vacancy-compensated Tb-doped Pca2₁ ZrO2, Tb on 12.5% of cation sites and vacancies on 3.12% of O sites, zero external stress, random alloy modelled by one Zr28Tb4O62 SQS | HSE06 (remark: not checked against measurements; a more distorted form of the stress-free polar phase is lower) | unit-cell parameter a: 5.291 Å | cell parameter b: 5.105 Å | c: 5.160 Å
cyclo[C(CHCH3)CHCHCHCH] adsorbed on Ni/Si-terminated NiSi(010) (axes b < a < c) | detailed balance with unit sticking on r2SCAN+rVV10//rev-vdW-DF2 (remark: the same calculation in rev-vdW-DF2 missed its lab check on binding energies) | log10 of the thermal desorption rate constant k_des in s⁻¹ at 200 °C: -18.8 | log10 of the thermal desorption rate constant k_des in s⁻¹ at 300 °C: -12.1 | log10 of the thermal desorption rate constant k_des in s⁻¹ at 400 °C: -7.4
selenium-doped 4H-SiC (P6_3mc) containing 3.0×10²¹ cm⁻³ of substitutional Se_Si (6.25% of that sublattice), neutral dopants periodically arranged on quasi-cubic sites (4 C neighbors, C_s symmetry), undoped lattice constants from r2SCAN, SOC omitted | TASK on r2SCAN geometries (remark: not checked against measurements; another form is close in energy, and other methods may prefer it) | shift of the lowest VBM sublevel (doped − undoped): -0.090 eV | spectral weight in the lowest-energy level arising from valence band edge splitting: 44 % | energy shift upon doping of the second-lowest component of the split valence band maximum: 0.035 eV | spectral weight in the next-to-lowest level arising from valence band edge splitting: 38 %
an extra Ag atom in amorphous silicon oxycarbide with 9% C and no H, mean over cells' lowest sites | r2SCAN+rVV10 on r2SCAN geometries (remark: not checked against measurements; the glass is a bond-switching model) | ε(+/-) − E_v: 3.19 eV
amorphous In-Ga-Zn oxide (In:Ga:Zn = 3:1:2), O atom (bonded to 2 In, 1 Ga and 1 Zn; 3.43 Å from the defect) at an O vacancy holding two H (charge +2; as one H on metal and a hydroxyl; the missing O was bonded to 4 In; nearest metals In at 2.1 Å, In at 2.3 Å, In at 2.3 Å, In at 2.6 Å and Ga at 3.5 Å) | HSE06 on r2SCAN geometries (remark: such values missed their lab check; a learned potential made the glass) | ¹⁷O quadrupolar coupling constant C_Q: 2.51 MHz
amorphous InGaZnO4 cooled from the melt at 3 K/ps, Zn atom (bonded to 5 O at 1.92 to 2.17 Å), pristine, quenched model 6 | r2SCAN with semicore states (remark: such values missed their lab check; a learned potential made the glass; the sign means little, as η is near 1) | C_Q(⁶⁷Zn): -14.9 MHz
substitutional N on an O site near the amorphous Al2O3/amorphous In3GaZn2O8 interface, 2.4 Å from interface 1 in a-In3GaZn2O8, coordinated by 2 Ga and 1 Zn | HSE06 (remark: one site in one model; includes a wider rearrangement of the stack; not converged with the cell's size; this method missed its lab check) | effective correlation energy U for defect charge q = +3: -0.23 eV | effective correlation energy U for defect charge q = +2: 0.35 eV | effective correlation energy U for defect charge q = +1: -0.57 eV | effective correlation energy U for defect charge q = 0: 0.61 eV
TiSi2 (titanium disilicide) [Fddd, No. 70], S_i defect, other low-energy position, S in place of a host Si pushed off-site, S neighbors Ti ×5 and Si ×7, S offset 0.06 Å from the nearest regular Si lattice site | r2SCAN | S Bader charge: -1.15 e | sulfur atomic volume V from Bader partitioning: 17.5 Å³
Ir(111), with a quarter layer of O in fcc hollows (2×2), band of the skeletal bend at CH bonded to two C and Ru (mixed with the antisymmetric Ru-C stretch of CH bonded to two C and Ru; 2 modes per cell) at the reacting site after the step RuCp2 → Ru(C5H5)* + C5H5*, 1.0 nm² cell | PBEsol (remark: not checked against measurements; the product may have lower forms) | infrared intensity per cell for polarization perpendicular to the surface: 0.3 km/mol
W [Im-3m], free-standing 1.12 nm thick (110) film, 5 atomic layers, with 7 H atoms/nm² adsorbed in an ordered layer on the top face | RPBE on rescaled r2SCAN geometries (remark: this method missed its lab check on elements' work functions) | work function Φ averaged over both faces: 4.54 eV
Ge(110):H (1 H per top Ge), etch step (*Ge)(*GeH)2GeH + NF2(g) → (*Ge)(*GeH)2Ge• + NHF2(g) (NF2• taking H), 1.36 nm² surface cell | HSE06-D3(BJ)//r2SCAN+rVV10 (remark: its k-points omit Γ, so the gap may be too wide) | E_LUMO of the reacted slab (E_vac = 0, any gas product removed): -3.89 eV
beta-Ga2O3 [C2/m], Br on O's site, charge +2, spin 1/2, on the O site with 3 Ga at a mean 1.91 Å, about C1 symmetry, nucleus: Ga with 5 O at 1.90 to 2.07 Å and 1 Br at 2.49 Å, 3.83 Å from the atom with the most spin | r2SCAN on HSE06 geometries (remark: this charge is never the stable one; the isotropic part lacks core polarization; in a test radical the isotropic part was over 25% off the all-electron value) | ⁶⁹Ga isotropic hyperfine coupling: -9.93 MHz | anisotropic part (A∥ − a_iso)/2 of the ⁶⁹Ga hyperfine interaction: 0.29 MHz
gaseous W(CO)5(PMe3)⁻, doublet, anion of: pentacarbonyl(trimethylphosphine)tungsten | ωB97X-D3(BJ) (remark: more diffuse functions might bind the anion more) | length of the shortest bond between central W and ligand C: 2.008 Å | largest W–C separation between centre and ligand: 2.042 Å | r(W-P): 2.548 Å | smallest C–W–C valence angle: 90 deg | maximum C-W-C angle: 177 deg | smallest ∠(C–W–P): 87 deg
aminated monoclinic HfO2(001) slab with 3.8 NH2 and 3.8 OH per nm², both in bridge sites, surface Hf atom (bonded to 5 O and N, and to N of the adsorbate; 1.2 Å below the adsorbate-free surface's top heavy atom) beside reacted Sn(NMe2)4 (turned into C8H25N4Sn (with H from the slab, on Hf and N)), θ = 0.95 nm⁻² | HSE06 ΔSCF on r2SCAN+rVV10 geometries (remark: its lab check passed, but had no case like this; the surface is metastable, as it has a lower form; its calibration, in a metal, may not carry over; other products may be lower; less sure for a transition metal in a compound) | Hf 4f7/2 binding energy (referenced to the vacuum level of the adsorbate-free surface, calibrated to one measured line): 20.76 eV
gaseous Ga(CH2Ph)Cl2, name: (benzyl)dichlorogallium | binary-encounter-Bethe (BEB) theory on G0W0 levels//ωB97X-D3(BJ) (remark: not checked against measurements) | k_ion (Maxwellian electrons, k_BT = 2 eV): 7.1e-16 m³/s | k_ion (Maxwellian electrons, k_BT = 3 eV): 5.6e-15 m³/s | k_ion (Maxwellian electrons, k_BT = 5 eV): 3.6e-14 m³/s | k_ion (Maxwellian electrons, k_BT = 10 eV): 1.8e-13 m³/s
the gas-phase oxidative addition Ir(acac)(CO)2 + GeH4 → IrH(GeH3)(acac)(CO)2, acac: acetylacetonate | ωB97M-V//ωB97X-D3(BJ) | Eckart-barrier tunneling enhancement factor at the highest saddle point at 100 °C: 1 | Eckart-barrier tunneling enhancement factor at the highest saddle point at 200 °C: 1 | Eckart-barrier tunneling enhancement factor at the highest saddle point at 300 °C: 1 | Eckart-barrier tunneling enhancement factor at the highest saddle point at 400 °C: 1
HF2⁻-mediated Hf–O bond cleavage in Hf(OH)3–OAl(OH)2(H2O) in water, a cluster model of doped or mixed HfO2, plus 3 explicit H2O, etchant conc. 1 M, route beginning with attachment of the incoming group to the metal | LC-ωPBE-D3(BJ)/SMD//B3LYP-D4 (remark: this method missed its lab check; includes the metal's uptake of water; the metal may hold too few waters; forms with a further bridge, which can be much lower, were left out) | free energy of the pre-reaction complex with respect to the isolated reactants at 25 °C: -74.1 kJ mol⁻¹ | relative Gibbs energy of TS1 (Hf-F formation, 25 °C, separated reactants taken as zero): -34.2 kJ mol⁻¹ | ΔG_TS2 relative to the free reactants (Hf-F bond forming, T = 25 °C): -70.8 kJ mol⁻¹ | TS3 free energy vs. free reactants (Hf-O bond rupture, 25 °C): -89.4 kJ mol⁻¹
reaction ZrCpCl* → ZrCl* + (Cp)* on Al-terminated D023-ZrAl3(110) | harmonic transition-state theory on rev-vdW-DF2 (remark: this method missed its lab check on barriers; a much lower path may exist; DFT didn't follow the whole path) | log10 of the rate constant of the forward reaction in s⁻¹ at 200 °C: -4.5 | log10 of the rate constant of the forward reaction in s⁻¹ at 300 °C: -1.3 | log10 of the rate constant of the forward reaction in s⁻¹ at 400 °C: 0.9 | log10 of the reverse rate constant in s⁻¹ at 300 °C, per site at unit coverages: 7.4
substitutional La on an Al site near the amorphous Al2O3/amorphous InGa3Zn2O8 interface, 0.4 Å into the amorphous InGa3Zn2O8 from interface 1, at a site bonded to 5 O, Fermi level at the VBM of amorphous InGa3Zn2O8, against double hcp La and fcc Al | HSE06 (remark: one site in one model; not converged with the cell's size; a hybrid's energy for a metal is a doubtful reference; not checked against measurements) | defect formation energy in charge state 0: 1.40 eV
bulk diffusion of Ge in Rh | PBEsol (remark: the same calculation in r2SCAN missed its lab check) | E(substitutional Ge) − E(most stable Ge state there): 0.00 eV | energy of the Ge_Rh–V_Rh pair relative to the most stable Ge state there: 1.82 eV
B dopant on the Ga sublattice at the (11-20)-plane 180° domain wall in wurtzite GaN, one defect of charge 0 per 114 Å² of armchair inversion boundary | LDA on r2SCAN+rVV10 geometries (remark: not checked against measurements) | defect binding energy at the domain wall, where positive values favor binding: 0.244 eV | absolute energy difference between the two domains: 0.000 eV
Ti-doped polar orthorhombic Hf0.5Zr0.5O2 (Pca2₁) with Ti on 12.5% of cation sites, ε = 0% (biaxial), (001) film, Hf14Zr14Ti4O64 SQS supercell, uniform P reversal, spacer and polar layers trading places | HSE06 on r2SCAN+rVV10 geometries | theoretical E_gap (at the transition state): 4.77 eV
cubic yttrium sesquioxide, Fe_Y defect, charge -2, spin 3/2, on the Y site with 6 O at a mean 2.28 Å, about C1 symmetry, nucleus: Y with 6 O at 2.23 to 2.35 Å, 3.27 Å from the atom with the most spin | PBEsol on HSE06 geometries | atomic spin population (Voronoi partitioning): -0.052 electrons
gas-phase ligand exchange Ru(C2H5)Cp(CO)2 + SiH2I2 → RuCpI(CO)2 + SiH2ICH2CH3 | ωB97M-V//ωB97X-D3(BJ) (remark: not checked against measurements; DFT didn't confirm the whole path; part of the path wasn't followed, so the barrier may be higher) | ΔH‡ (298 K, singlet, vs. separated reactants): 143.8 kJ mol⁻¹